{"compound": "SrSnF₆", "space_group": "R-3", "method": "DFT-r2SCAN", "static dielectric constant": 4.3}
{"compound": "HfSnSe2Te2", "space_group": "C2/m", "system": "+2% biaxial strain in the (100) plane", "method": "rev-vdW-DF2", "remark": "without LO-TO splitting", "highest Γ-point phonon frequency [cm⁻¹]": 184}
{"compound": "BeSe₂", "space_group": "Pa-3", "method": "ωB97X", "volume per atom [Å³ per atom]": 17.9}
{"compound": "TiSnTaSe6", "space_group": "P3m1", "system": "+2% biaxial strain in the (10-10) plane", "method": "r2SCAN+D3(BJ)", "N(E) within ~0.2 eV of EF [states/eV per atom]": 0.337, "elastic strain energy [meV atom⁻¹]": 4.754, "mean in-plane normal stress in the tension-positive convention [GPa]": 1.561}